Q: What does r²SCAN give for an O atom (bonded to 3 Ga and 1 Zn; 2.77 Å from the defect) at an O vacancy (charge 0; the missing O was bonded to 1 In, 2 Ga and 1 Zn; nearest metals In at 1.6 Å, Zn at 2.0 Å, Ga at 2.3 Å, Ga at 2.5 Å and Ga at 2.8 Å) in amorphous InGaZnO4 (remark: not checked against measurements; a learned potential made the glass; with the core hole its sign may differ)?
A: The O 1s XPS binding energy shift (initial-state approximation) referenced to the mean of all O sites in the defect-free film is 0.26 eV and the O 1s binding energy shift in the initial-state approximation, relative to the same atom without the defect is 0.09 eV.